Computed values

- GaInAsSb [Pm]: DFT (PBE) density 5.316 g cm⁻³, average nearest-neighbor distance 2.614 Å
- RhW [P4/mmm]: DFT (PBE) (remark: doubtful) density 15.94 g cm⁻³
- LiGa [Fd-3m]: DFT (PBEsol) density 4.376 g cm⁻³
- Ta2F [Fmmm]: r2SCAN meta-GGA density 13.22 g cm⁻³, average nearest-neighbor distance 2.072 Å, a 3.360 Å, cell parameter along the b axis 4.325 Å, cell parameter along the c axis 13.17 Å, mean distance d_avg of the 12 nearest atoms from the F site 2.963 Å
- CdBrI [P-4m2]: PBE+D3(BJ) density 4.817 g cm⁻³, a 4.292 Å, mean distance d_avg of the 4 nearest atoms from the Cd site 2.725 Å
- Ti2ZnMgO6 [R3]: DFT (PBE) density 4.423 g cm⁻³, average nearest-neighbor distance 1.899 Å, a 5.127 Å, cell parameter along the c axis 13.92 Å, mean distance d_avg of the 6 nearest atoms from the Ti site 2.014 Å
- MnCdAu2Cl6 [R3]: DFT (PBEsol) density 5.567 g cm⁻³, a 6.615 Å, Au-site bond distance averaged over the first neighbor shell 2.789 Å
- ZnCuRh4O8 [F-43m]: DFT (PBE) density 6.951 g cm⁻³, average nearest-neighbor distance 2.039 Å, a 8.612 Å, mean distance d_avg of the 4 nearest atoms from the Cu site 2.053 Å
- VWHfC3 [P-3m1], ordered P-3m1 structure with 33% unlike-atom pairs: DFT (PBE) density 11.70 g cm⁻³, average nearest-neighbor distance 2.175 Å, a 3.120 Å, cell parameter along the c axis 15.12 Å
- Al5CuNbW [P4/mmm]: DFT (PBE) density 6.438 g cm⁻³, average nearest-neighbor distance 2.689 Å, a 3.803 Å, cell parameter along the c axis 8.477 Å, mean distance d_avg of the 12 nearest atoms from the Nb site 2.773 Å
- YScN2 [P4/mmm]: r2SCAN meta-GGA density 5.102 g cm⁻³, average nearest-neighbor distance 2.357 Å, a 3.343 Å, cell parameter along the c axis 4.715 Å, mean distance d_avg of the 6 nearest atoms from the Y site 2.362 Å
- Ir3Fe3AsP2 [Pm]: DFT (PBE) density 12.21 g cm⁻³, average nearest-neighbor distance 2.293 Å, a 6.050 Å, cell parameter along the b axis 3.685 Å, cell parameter along the c axis 6.092 Å, angle β between the conventional lattice vectors a and c 118.0 °
- Co4CdZnO8 [F-43m]: DFT (PBE) density 6.269 g cm⁻³, average nearest-neighbor distance 1.948 Å, a 8.310 Å, mean distance d_avg of the 4 nearest atoms from the Zn site 2.020 Å
- L12 PtNi3 [Pm-3m], under biaxial strain of +0.75% in the (001) plane: DFT (PBE) density 12.55 g cm⁻³, average nearest-neighbor distance 2.583 Å, minimum first-shell distance around Ni 2.583 Å, maximum distance from Ni to its first-shell neighbors 2.603 Å, out-of-plane strain ε⊥ for the (001) orientation -0.861 %
- GaScYN3 [P3m1]: DFT-LDA density 6.002 g cm⁻³, average nearest-neighbor distance 2.220 Å, a 3.207 Å, cell parameter along the c axis 7.628 Å, mean distance d_avg of the 6 nearest atoms from the Ga site 2.180 Å
- WFeBa2O6 double perovskite [Fm-3m], under biaxial strain of +2% in the (001) plane: DFT (PBEsol) density 7.539 g cm⁻³, average nearest-neighbor distance 2.138 Å, minimum first-shell distance around O 1.939 Å, maximum distance from O to its first-shell neighbors 2.162 Å, out-of-plane strain ε⊥ for the (001) orientation -1.887 %